DFT results

Calculations on Rh$_{2}$BaB$_{2}$ (Fddd) with r2SCAN meta-GGA yield a L* (CIELAB colour) of 75, an a* value of -1, a CIELAB b* of 1 and a C* value in CIELAB color space of 2.
With r²SCAN+rVV10, we obtain for Bi$_{4}$InBa$_{2}$ (I4/mmm) a reflectance at 450 nm of 61 %, a reflectance at 550 nm of 65 %, a reflectance at 633 nm of 70 % and a reflectance at 650 nm of 70 %.
With r2SCAN meta-GGA, we obtain for AlZr$_{4}$Ge (P4/mcc) a shear modulus of 73.6 GPa, a Young's modulus of 182 GPa, a Poisson's ratio σ of 0.24, a density of 6.27 g/cc, a bulk modulus under hydrostatic loading of 114 GPa and an elastic anisotropy index Aᵁ of 0.28.
With r²SCAN+U, we obtain for LaMoP$_{2}$O$_{8}$ (P-3m1) a Curie-Weiss temperature θ$_{CW}$ of -56 K.
With r2SCAN meta-GGA, we obtain for PtSrF$_{6}$ (P-31c) a band-gap shift per unit pressure of -21.8 meV/GPa, a calculated bandgap volume deformation potential α$_{V}$ of 0.39 eV, a calculated direct-gap volume deformation potential a$_{V}$ of 0.39 eV and a bulk modulus under hydrostatic loading of 17.7 GPa.
Calculations on Au$_{4}$MnHf (C2/m) with r2SCAN meta-GGA yield a saturation magnetic polarisation J$_{s}$ of 0.49 T and a DOS spin polarization at E$_{F}$ of 23 %.
With r²SCAN+rVV10, we obtain for C9H9NO2 (P-1) a C$_{45}$ of -4.6 GPa, a C$_{46}$ of 1.3 GPa and a C$_{56}$ of 0.5 GPa.
Calculations on C$_{8}$H$_{12}$O$_{2}$ (P-1) with r²SCAN+rVV10 yield a H–O nearest-neighbor distance of 1.01 Å, a C–H nearest-neighbor distance of 1.09 Å and a C–O nearest-neighbor distance of 1.23 Å.
Calculations on TaMg$_{2}$N$_{3}$ (C2/m) with GW (G0W0@r²SCAN) yield a calculated E$_{g}$^dir of 2.69 eV, a QP renormalization factor Z$_{VBM}$ of 0.77, a spectral weight of the quasiparticle peak at the CBM of 0.80, a calculated band gap in the presence of spin-orbit coupling of 2.29 eV and a calculated min. direct gap (incl. SOC) of 2.69 eV.
With r²SCAN+U, we obtain for MnCa$_{4}$F$_{10}$ (R-3m) an average Ca Bader charge of 1.69 e, an average Mn Bader charge of 1.68 e and an average F Bader charge of -0.84 e.
With r²SCAN+U, we obtain for CrAgNa$_{2}$Cl$_{6}$ (P2$_{1}$/c) a magnetic moment of 0.30 μB/atom.
With HSE06 hybrid DFT, we obtain for AmFrO$_{2}$ (P6$_{3}$/mmc) a calculated E$_{g}$^dir of 1.77 eV.
With r2SCAN meta-GGA, we obtain for Au$_{2}$Mg$_{2}$Ca$_{3}$P$_{4}$ (P-3m1) an Au–P nearest-neighbor distance of 2.46 Å, a Mg–P nearest-neighbor distance of 2.57 Å, a Ca–P nearest-neighbor distance of 3.03 Å and a Ca–Au nearest-neighbor distance of 3.15 Å.
Calculations on InCa$_{2}$Ge (Amm2) with r2SCAN meta-GGA yield a dip position in the reflection spectrum of 530 nm and a R$_{min}$ at the reflectivity dip of 42 %.
With r2SCAN meta-GGA, we obtain for VMgEu$_{2}$O$_{6}$ (C2/m) a Eu local moment of 6.30 μB and a V local moment of 0.12 μB.
Calculations on CuLa$_{4}$Si$_{3}$ (Pmm2) with r2SCAN meta-GGA yield a Cu–Si nearest-neighbor distance of 2.43 Å, a shortest Si–Si distance of 2.52 Å, a La–Cu nearest-neighbor distance of 3.12 Å and a La–Si nearest-neighbor distance of 3.15 Å.
Calculations on PbKSbBr$_{6}$ (P-31c) with r²SCAN+rVV10 yield a density of states effective mass for electrons of 0.74 m0, an effective density of states in the conduction band at 300 K of 1.6e+19 per cm³, a CB1–CB2 separation of 0.07 eV, a m$_{h}$* of 21 m0, a m$_{h}$* (DOS) of 10 m0 and a hole effective density of states (Nv) at 300 K of 8.1e+20 per cm³.
With r2SCAN meta-GGA, we obtain for SnAlZn (P4/nmm) a C$_{11}$ of 90.1 GPa, a C$_{12}$ of 61.2 GPa, a C$_{13}$ of 51.0 GPa, a C$_{33}$ of 90.2 GPa, a C$_{44}$ of 13.2 GPa and a C$_{66}$ of 21.8 GPa.
With r2SCAN meta-GGA, we obtain for AlPtMn (P6$_{3}$/mmc) a manganese electric field gradient (V$_{zz}$) of -1.79 ×10²¹ V/m², a quadrupole asymmetry parameter for manganese of 0.00, a magnitude of C$_{Q}$(Mn) of 14.3 MHz, a highest NQR transition frequency for Mn of 4.29 MHz, an aluminum electric field gradient (V$_{zz}$) of 3.14 ×10²¹ V/m² and a quadrupole asymmetry parameter for aluminum of 0.00.
With r2SCAN meta-GGA, we obtain for Zn$_{3}$CoMg$_{2}$ (R-3m) a d ln M/d ln V of 2.09 and a bulk modulus under hydrostatic loading of 76.7 GPa.
Calculations on Be$_{2}$YbK$_{2}$F$_{8}$ (R-3m) with r²SCAN + spin-orbit coupling yield a valence-band spin splitting Δ$_{v}$ of 0.00 meV, a spin-splitting parameter α of the valence band of 0.00 eV Å, a conduction-band spin splitting Δ$_{c}$ of 0.00 meV and a conduction-band spin-splitting coefficient α of 0.00 eV Å.
Calculations on CuAg$_{4}$Cl$_{8}$ (C2/m) with r²SCAN+rVV10 yield a Cu–Cl nearest-neighbor distance of 2.28 Å and an Ag–Cl nearest-neighbor distance of 2.48 Å.
Calculations on Zn9GaAl2 (P4/mmm) with r2SCAN meta-GGA yield an average Bader volume per Zn atom of 15.2 Å³, an average Bader volume per Ga atom of 16.6 Å³ and an average Bader volume per Al atom of 12.7 Å³.
Calculations on Mo$_{5}$W$_{2}$ (C2/m) with r2SCAN meta-GGA yield a shear modulus of 137 GPa, a Young's modulus of 354 GPa, a Poisson's ratio σ of 0.29, a density of 12.8 g/cc, a bulk modulus under hydrostatic loading of 286 GPa and an elastic anisotropy index Aᵁ of 0.16.